{"formula": "Cu₂SnSb (copper tin antimonide)", "sg": "R3̄m", "case": "at the lattice parameters of Au₂SnSb", "xc": "DFT (PBEsol)", "resistivity–mean free path product in the basal plane [10⁻¹⁶ Ω m²]": 8.290, "(ρλ)_c [10⁻¹⁶ Ω m²]": 13.08}
{"formula": "CaPt3B2", "sg": "P6/mmm", "xc": "DFT (PBEsol)", "resistivity–mean free path product in the basal plane [10⁻¹⁶ Ω m²]": 21.41, "(ρλ)_c [10⁻¹⁶ Ω m²]": 7.647, "isotropic Poisson ratio (VRH)": 0.289, "vL (polycrystal) [km s⁻¹]": 5.154, "vt (polycrystal) [km s⁻¹]": 2.805, "ΘD (elastic) [K]": 388.8}
{"formula": "Hf-Ti-Zr-Pd compound HfTiZrPd", "sg": "P4mm", "xc": "DFT (PBEsol)", "resistivity–mean free path product in the basal plane [10⁻¹⁶ Ω m²]": 10.81, "isotropic Poisson ratio (VRH)": 0.327, "vL (polycrystal) [km s⁻¹]": 4.543, "vt (polycrystal) [km s⁻¹]": 2.301, "ΘD (elastic) [K]": 290.9}
{"formula": "Ti-Sn compound TiSn", "sg": "I4/mmm", "xc": "DFT (PBEsol)", "resistivity–mean free path product in the basal plane [10⁻¹⁶ Ω m²]": 9.081, "(ρλ)_c [10⁻¹⁶ Ω m²]": 44.50}
{"formula": "Ti-Cu-Ga compound Ti₄CuGa", "sg": "I422", "xc": "DFT (PBEsol)", "resistivity–mean free path product in the basal plane [10⁻¹⁶ Ω m²]": 18.17, "(ρλ)_c [10⁻¹⁶ Ω m²]": 10.80, "isotropic Poisson ratio (VRH)": 0.367, "vL (polycrystal) [km s⁻¹]": 5.597, "vt (polycrystal) [km s⁻¹]": 2.563, "ΘD (elastic) [K]": 344.4}
{"formula": "AuZn2Al", "sg": "I-4m2", "case": "on the lattice of CuZn2Al", "xc": "r2SCAN meta-GGA", "resistivity–mean free path product in the basal plane [10⁻¹⁶ Ω m²]": 8.328, "(ρλ)_c [10⁻¹⁶ Ω m²]": 9.068}
{"formula": "Mg-Co-Al compound MgCo₃Al₂", "sg": "P4/mmm", "xc": "DFT (PBEsol)", "resistivity–mean free path product in the basal plane [10⁻¹⁶ Ω m²]": 12.90, "(ρλ)_c [10⁻¹⁶ Ω m²]": 17.46, "isotropic Poisson ratio (VRH)": 0.218, "vL (polycrystal) [km s⁻¹]": 7.045, "vt (polycrystal) [km s⁻¹]": 4.229, "ΘD (elastic) [K]": 610.3}
{"formula": "Rh₂LaGeP", "sg": "I4mm", "xc": "DFT (PBEsol)", "resistivity–mean free path product in the basal plane [10⁻¹⁶ Ω m²]": 16.34, "(ρλ)_c [10⁻¹⁶ Ω m²]": 12.28, "isotropic Poisson ratio (VRH)": 0.271, "vL (polycrystal) [km s⁻¹]": 5.351, "vt (polycrystal) [km s⁻¹]": 3.001, "ΘD (elastic) [K]": 385.6}
{"formula": "WO₂ (tungsten oxide)", "sg": "Fm3̄m", "case": "biaxial ε∥ = -0.5%, (001) plane", "xc": "r2SCAN meta-GGA", "resistivity–mean free path product in the basal plane [10⁻¹⁶ Ω m²]": 5.662, "(ρλ)_c [10⁻¹⁶ Ω m²]": 5.715, "strain energy per atom [meV atom⁻¹]": -0.164, "mean in-plane stress (negative in compression) [GPa]": 0.429}
{"formula": "Ti-Zn-Ga compound TiZn₂Ga", "sg": "P4/mmm", "case": "at the lattice parameters of VZn₂Ga", "xc": "r2SCAN meta-GGA", "resistivity–mean free path product in the basal plane [10⁻¹⁶ Ω m²]": 12.87, "(ρλ)_c [10⁻¹⁶ Ω m²]": 16.97}
{"formula": "W-Cu compound WCu", "sg": "P4/mmm", "xc": "r2SCAN+rVV10", "resistivity–mean free path product in the basal plane [10⁻¹⁶ Ω m²]": 6.719, "(ρλ)_c [10⁻¹⁶ Ω m²]": 10.40}
{"formula": "WNi3Ga2", "sg": "P4/mmm", "xc": "DFT (PBEsol)", "resistivity–mean free path product in the basal plane [10⁻¹⁶ Ω m²]": 6.979, "(ρλ)_c [10⁻¹⁶ Ω m²]": 13.25, "isotropic Poisson ratio (VRH)": 0.340, "vL (polycrystal) [km s⁻¹]": 5.216, "vt (polycrystal) [km s⁻¹]": 2.567, "ΘD (elastic) [K]": 373.0}
{"formula": "Nb-Al compound NbAl₃", "sg": "P4/mmm", "xc": "r2SCAN meta-GGA", "resistivity–mean free path product in the basal plane [10⁻¹⁶ Ω m²]": 8.949, "(ρλ)_c [10⁻¹⁶ Ω m²]": 15.02}
{"formula": "Ag-Au-In compound AgAuIn₂", "sg": "P3̄m1", "case": "at the lattice parameters of PdAuIn₂", "xc": "r2SCAN meta-GGA", "resistivity–mean free path product in the basal plane [10⁻¹⁶ Ω m²]": 8.508}
{"formula": "TaSn", "sg": "I4/mmm", "xc": "DFT (PBEsol)", "resistivity–mean free path product in the basal plane [10⁻¹⁶ Ω m²]": 10.35, "(ρλ)_c [10⁻¹⁶ Ω m²]": 27.08}
{"formula": "Ba-Au-Zn compound BaAuZn₂", "sg": "R3m", "case": "at the lattice parameters of BaCuZn₂", "xc": "r2SCAN meta-GGA", "resistivity–mean free path product in the basal plane [10⁻¹⁶ Ω m²]": 10.47, "(ρλ)_c [10⁻¹⁶ Ω m²]": 37.84}
{"formula": "bcc Na", "case": "biaxial ε∥ = -1.5%, (111) plane", "xc": "r2SCAN+D3(BJ)-ATM", "resistivity–mean free path product in the basal plane [10⁻¹⁶ Ω m²]": 13.78, "(ρλ)_c [10⁻¹⁶ Ω m²]": 13.81, "mean in-plane stress (negative in compression) [GPa]": -0.249}
{"formula": "Ti2C", "sg": "P-3m1", "xc": "r2SCAN meta-GGA", "resistivity–mean free path product in the basal plane [10⁻¹⁶ Ω m²]": 11.61, "(ρλ)_c [10⁻¹⁶ Ω m²]": 23.90, "relative energy vs. the Fd3̄m polymorph [meV atom⁻¹]": 47.13}
{"formula": "PdAgN₂ (palladium silver nitride)", "sg": "R3̄m", "case": "at the lattice parameters of PdAgO₂", "xc": "DFT (PBEsol)", "resistivity–mean free path product in the basal plane [10⁻¹⁶ Ω m²]": 9.563, "(ρλ)_c [10⁻¹⁶ Ω m²]": 10.93}
{"formula": "Co₂CaSiGe", "sg": "I4mm", "xc": "DFT (PBEsol)", "resistivity–mean free path product in the basal plane [10⁻¹⁶ Ω m²]": 18.27, "(ρλ)_c [10⁻¹⁶ Ω m²]": 12.88, "isotropic Poisson ratio (VRH)": 0.228, "vL (polycrystal) [km s⁻¹]": 6.193, "vt (polycrystal) [km s⁻¹]": 3.677, "ΘD (elastic) [K]": 491.0}
{"formula": "Sr₂RuGaN (strontium ruthenium gallium nitride)", "sg": "P4/mmm", "xc": "DFT (PBEsol)", "resistivity–mean free path product in the basal plane [10⁻¹⁶ Ω m²]": 17.47, "(ρλ)_c [10⁻¹⁶ Ω m²]": 15.61, "isotropic Poisson ratio (VRH)": 0.280, "vL (polycrystal) [km s⁻¹]": 4.692, "vt (polycrystal) [km s⁻¹]": 2.595, "ΘD (elastic) [K]": 310.8}
{"formula": "TaPdS2", "sg": "R-3m", "xc": "r2SCAN meta-GGA", "resistivity–mean free path product in the basal plane [10⁻¹⁶ Ω m²]": 17.55, "(ρλ)_c [10⁻¹⁶ Ω m²]": 43.41}
{"formula": "Ti₂N (titanium nitride)", "sg": "R3̄m", "xc": "DFT (PBEsol)", "resistivity–mean free path product in the basal plane [10⁻¹⁶ Ω m²]": 10.09, "(ρλ)_c [10⁻¹⁶ Ω m²]": 7.422}
{"formula": "Hf-Ti-Mo-Zn compound HfTiMoZn", "sg": "P4mm", "xc": "r2SCAN meta-GGA", "resistivity–mean free path product in the basal plane [10⁻¹⁶ Ω m²]": 8.468, "(ρλ)_c [10⁻¹⁶ Ω m²]": 15.13}
{"formula": "Zr-Zn-Ga-Sn compound Zr₂Zn₂GaSn", "sg": "P6̄m2", "xc": "DFT (PBEsol)", "resistivity–mean free path product in the basal plane [10⁻¹⁶ Ω m²]": 51.45, "(ρλ)_c [10⁻¹⁶ Ω m²]": 8.991, "isotropic Poisson ratio (VRH)": 0.260, "vL (polycrystal) [km s⁻¹]": 5.139, "vt (polycrystal) [km s⁻¹]": 2.926, "ΘD (elastic) [K]": 369.9}
{"formula": "TaGe (tantalum germanide)", "sg": "I4₁/amd", "xc": "r2SCAN meta-GGA", "resistivity–mean free path product in the basal plane [10⁻¹⁶ Ω m²]": 7.996, "(ρλ)_c [10⁻¹⁶ Ω m²]": 8.750}
{"formula": "Rh-Pd compound Rh₃Pd", "sg": "I4/mmm", "xc": "r2SCAN meta-GGA", "resistivity–mean free path product in the basal plane [10⁻¹⁶ Ω m²]": 4.220, "(ρλ)_c [10⁻¹⁶ Ω m²]": 5.957}
{"formula": "Pt-Cu compound Pt₃Cu", "sg": "P4/mmm", "xc": "DFT (PBEsol)", "resistivity–mean free path product in the basal plane [10⁻¹⁶ Ω m²]": 4.555, "(ρλ)_c [10⁻¹⁶ Ω m²]": 5.899}
{"formula": "Au-Ag compound Au₂Ag", "sg": "I4/mmm", "case": "at the lattice parameters of Au₂In", "xc": "r2SCAN meta-GGA", "resistivity–mean free path product in the basal plane [10⁻¹⁶ Ω m²]": 11.21, "(ρλ)_c [10⁻¹⁶ Ω m²]": 10.32}
{"formula": "ScTaC2", "sg": "R-3m", "case": "on the lattice of YTaC2", "xc": "DFT (PBEsol)", "resistivity–mean free path product in the basal plane [10⁻¹⁶ Ω m²]": 23.91, "(ρλ)_c [10⁻¹⁶ Ω m²]": 29.78}
{"formula": "Sc-Pd-Ga compound ScPdGa", "sg": "P6̄m2", "xc": "r2SCAN meta-GGA", "resistivity–mean free path product in the basal plane [10⁻¹⁶ Ω m²]": 15.02, "(ρλ)_c [10⁻¹⁶ Ω m²]": 9.351}
{"formula": "Ta-Pt-Ag compound TaPt₂Ag", "sg": "I4/mmm", "xc": "r2SCAN meta-GGA", "resistivity–mean free path product in the basal plane [10⁻¹⁶ Ω m²]": 29.92, "(ρλ)_c [10⁻¹⁶ Ω m²]": 24.73}